Calculated properties

With DFT (PBEsol), we obtain for AlMg2NaS3Se (Cm) (biaxial ε_∥ = -2%, (010) plane) a computed smallest direct gap of 3.033 eV.
Calculations on Al4Ca2Ga3Li (P-4m2) with hybrid DFT (HSE06) (remark: without LO-TO splitting) yield a highest optical phonon frequency at Γ of 419 cm⁻¹.